r²SCAN predicts that K3CaPu2O9 [P-3m1] has an electron mass (in the ab plane) of 3.5 m_e.
r²SCAN predicts that PdIrTeO6 [P-31c] has a formation energy of -0.78 eV/atom.
r²SCAN predicts that SrGe2 [P-3m1] has a mean Bader basin volume (Sr) of 20.1 Å³ and a mean Bader basin volume (Ge) of 28.0 Å³.
r²SCAN gives CrNiAl2 [P4/mmm] a unscreened plasma energy of free electrons of 3.26 eV, a least unscreened plasma energy over polarisations of 3.04 eV, a lowest plasmon of 18.50 eV, a sunlight absorbed by an opaque piece of 49 %, a daylight through a 10 nm film of 21 % and a width of hyperbolic range of 0.00 eV.
r2SCAN+rVV10 gives C14H8ClCrHgNO3 [P2_1] a volume of 11.7 Å³/atom.
r2SCAN shifted to the HSE06 gap gives IrSiSe [P2_1/c] a refractive index at 589 nm (at 10° from c) of 4.12, a refractive index at 589 nm (at 12° from a) of 4.46 and a refractive index at 589 nm (along b) of 4.59.
r²SCAN gives Cu6Zn8Si [R-3] a permittivity at 633 nm (ε1) of -14 and a permittivity at 633 nm (ε2) of 18.
r²SCAN gives Ta3Fe8Pt [R3m] a site moments (Pt) of 0.21 μB.